Computed values

Compound; Space group; Case; Functional; Result; experiment
In2BAlN4 (100); I-4; slab thickness = 11.4 Å; PET-MAD-S 1.6+D3(BJ) (machine-learned potential); surface energy per unit area 2.84 J/m²; -
SnVS4; P2/m; isolated sheet, 1L nanosheet; vdW-DF-cx; formation enthalpy -0.67 eV per atom; -
Hf3SrBa2O9; Cmmm; -; PBEsol; average volume per atom 14.1 Å³/atom; -
seifertite (SiO2); Pbcn; -; PBEsol; formation enthalpy -2.77 eV per atom; SiO2 (phase not stated): formation enthalpy -910.9 kJ/mol, or -3.147 eV/atom (298.15 K, solid)